Calculated properties

compound; case; theory; remark; harmonic wavenumber (intensity-weighted mean) [cm-1]
amorphous SiO2 with a surface OH density of 4.1 nm⁻²; "band of the rock of CH3 bonded to Si (mixed with the antisymmetric Si-C stretch of CH3 bonded to Si; motion of the slab's own bonds; the 3rd highest in wavenumber of 3 such; 3 modes per cell) at the reacting site after the step O-H* + SiMe3Cl → O-SiMe3* + HCl, A_cell = 1.5 nm²"; rev-vdW-DF2; "such values missed their lab check in r2SCAN+rVV10; one small patch, and a learned potential made the glass; the product may have lower forms; less sure, as it couples to atoms that were held"; 661